- SiCoGe (space group Pnma), -1% uniaxial strain along [010]: PBEsol+DMFT largest lasting moment of a d shell in the paramagnet 0.141 μB, largest instantaneous moment of a d shell 1.335 μB, mass enhancement of the quasiparticles 1.262
- monoclinic intermetallic Ni₃Ag₂Cu₂ (space group C2/m): PBEsol+DMFT largest lasting moment of a d shell in the paramagnet 0.290 μB, largest instantaneous moment of a d shell 1.010 μB, mass enhancement of the quasiparticles 2.115
- rhombohedral intermetallic NbMoCo₁₀ (space group R3̄): PBEsol+DMFT largest lasting moment of a d shell in the paramagnet 0.436 μB, largest instantaneous moment of a d shell 1.765 μB, mass enhancement of the quasiparticles 1.673
- LaMnSbO6 (space group P312), +2% biaxial strain in the (0001) plane, other dimensions held: PBEsol+DMFT largest lasting moment of a d shell in the paramagnet 2.997 μB, largest instantaneous moment of a d shell 3.194 μB
- RuPd3Ge2Si2 (space group P4mm), -0.75% biaxial strain in the (001) plane: PBEsol+DMFT largest lasting moment of a d shell in the paramagnet 0.338 μB, largest instantaneous moment of a d shell 1.450 μB, mass enhancement of the quasiparticles 1.493
- trigonal intermetallic Cu₅Co₇ (space group P3m1), keeping the Rh₅Co₇ lattice: PBEsol+DMFT largest lasting moment of a d shell in the paramagnet 1.303 μB, largest instantaneous moment of a d shell 1.772 μB, mass enhancement of the quasiparticles 3.018
- tetragonal intermetallic TiNi₂Zn (space group P4/mmm): PBEsol+DMFT largest lasting moment of a d shell in the paramagnet 0.137 μB, largest instantaneous moment of a d shell 1.628 μB, mass enhancement of the quasiparticles 1.289
- tetragonal intermetallic Ru₁₃Ir₃ (space group P4/mmm), keeping the Fe₁₃Ir₃ lattice: PBEsol+DMFT largest lasting moment of a d shell in the paramagnet 0.271 μB, largest instantaneous moment of a d shell 1.589 μB, mass enhancement of the quasiparticles 1.298
- rhombohedral intermetallic Co₅PdPt₂ (space group R3m): PBEsol+DMFT largest lasting moment of a d shell in the paramagnet 1.378 μB, largest instantaneous moment of a d shell 1.827 μB, mass enhancement of the quasiparticles 2.817
- monoclinic tantalum vanadium sulfide (TaVS₄) (space group C2/m): PBEsol+DMFT largest lasting moment of a d shell in the paramagnet 0.922 μB, largest instantaneous moment of a d shell 1.958 μB, mass enhancement of the quasiparticles 1.781
- orthorhombic trinickel diselenide (space group Cmcm), keeping the Ni₃S₂ lattice: PBEsol+DMFT largest lasting moment of a d shell in the paramagnet 0.118 μB, largest instantaneous moment of a d shell 0.997 μB, mass enhancement of the quasiparticles 1.371
- tetragonal intermetallic Nb₃Co (space group P4/mmm), keeping the Nb₃Ru lattice: PBEsol+DMFT largest lasting moment of a d shell in the paramagnet 0.730 μB, largest instantaneous moment of a d shell 1.751 μB, mass enhancement of the quasiparticles 1.815
- trigonal intermetallic TaCrFe₄ (space group P3̄m1), keeping the TaMoFe₄ lattice: PBEsol+DMFT largest lasting moment of a d shell in the paramagnet 3.567 μB, largest instantaneous moment of a d shell 3.828 μB
- rhombohedral ruthenium aluminum oxide (RuAlO₃) (space group R3̄): PBEsol+DMFT largest lasting moment of a d shell in the paramagnet 0.575 μB, largest instantaneous moment of a d shell 1.381 μB, mass enhancement of the quasiparticles 1.812
- IrCo (space group Pm-3m): PBEsol+DMFT (remark: not the ground state) largest lasting moment of a d shell in the paramagnet 1.011 μB, largest instantaneous moment of a d shell 1.710 μB, mass enhancement of the quasiparticles 2.305
- D019 Fe3Ge (space group P63/mmc), +2.4% uniaxial strain along [0001]: PBEsol+DMFT largest lasting moment of a d shell in the paramagnet 1.443 μB, largest instantaneous moment of a d shell 2.167 μB, mass enhancement of the quasiparticles 3.625
- hexagonal intermetallic Co₄NiCu (space group P6̄): PBEsol+DMFT largest lasting moment of a d shell in the paramagnet 0.998 μB, largest instantaneous moment of a d shell 1.653 μB, mass enhancement of the quasiparticles 2.485
- tetragonal intermetallic MoPtCo₆ (space group P4/mmm): PBEsol+DMFT largest lasting moment of a d shell in the paramagnet 0.654 μB, largest instantaneous moment of a d shell 1.762 μB, mass enhancement of the quasiparticles 1.741
- monoclinic intermetallic VPd₆Au₂ (space group C2/m): PBEsol+DMFT largest lasting moment of a d shell in the paramagnet 1.415 μB, largest instantaneous moment of a d shell 2.288 μB, mass enhancement of the quasiparticles 1.789
- rhombohedral intermetallic Mn₃Pt₂Fe₃ (space group R3̄m): PBEsol+DMFT (remark: not the ground state) largest lasting moment of a d shell in the paramagnet 3.668 μB, largest instantaneous moment of a d shell 3.807 μB
- tetragonal intermetallic Y₃CoAg₂ (space group P4/mmm): PBEsol+DMFT largest lasting moment of a d shell in the paramagnet 0.560 μB, largest instantaneous moment of a d shell 1.514 μB, mass enhancement of the quasiparticles 1.464
- tetragonal intermetallic Ir₃Co₄Rh (space group P4mm): PBEsol+DMFT largest lasting moment of a d shell in the paramagnet 1.066 μB, largest instantaneous moment of a d shell 1.698 μB, mass enhancement of the quasiparticles 2.102
- tetragonal manganese cobalt germanide (MnCoGe) (space group I4mm): PBEsol+DMFT largest lasting moment of a d shell in the paramagnet 2.459 μB, largest instantaneous moment of a d shell 2.923 μB
- hexagonal manganese aluminum silicide (MnAl₆Si₂) (space group P6̄2m): PBEsol+DMFT largest lasting moment of a d shell in the paramagnet 0.332 μB, largest instantaneous moment of a d shell 1.875 μB, mass enhancement of the quasiparticles 1.213
- trigonal ordered Hf₀.₈Ti₀.₂SSe (space group P3m1), +2% equibiaxial strain in (0001), other strain components zero: PBEsol+DMFT largest lasting moment of a d shell in the paramagnet 0.000 μB, largest instantaneous moment of a d shell 1.421 μB
- cubic manganese germanide (Mn₃Ge) (space group Pm3̄m): PBEsol+DMFT largest lasting moment of a d shell in the paramagnet 1.921 μB, largest instantaneous moment of a d shell 2.611 μB
- tetragonal intermetallic FeNi₄Cd₃ (space group P4/mmm): PBEsol+DMFT largest lasting moment of a d shell in the paramagnet 2.504 μB, largest instantaneous moment of a d shell 2.710 μB
- hexagonal intermetallic PtCo₅ (space group P6̄2m): PBEsol+DMFT largest lasting moment of a d shell in the paramagnet 0.847 μB, largest instantaneous moment of a d shell 1.651 μB, mass enhancement of the quasiparticles 2.180
- cubic trimanganese silicide (space group Fm3̄m), ε_[111] = -1%, uniaxial: PBEsol+DMFT largest lasting moment of a d shell in the paramagnet 2.196 μB, largest instantaneous moment of a d shell 2.681 μB
- monoclinic intermetallic Co₄Ni₃Pd (space group P2/m): PBEsol+DMFT largest lasting moment of a d shell in the paramagnet 1.178 μB, largest instantaneous moment of a d shell 1.733 μB, mass enhancement of the quasiparticles 2.696
- Fe2Pt3Ni2 (space group C2/m): PBEsol+DMFT largest lasting moment of a d shell in the paramagnet 2.496 μB, largest instantaneous moment of a d shell 2.761 μB
- rhombohedral intermetallic Ru₃Sn₄ (space group R3̄m): PBEsol+DMFT largest lasting moment of a d shell in the paramagnet 0.104 μB, largest instantaneous moment of a d shell 1.437 μB, mass enhancement of the quasiparticles 1.145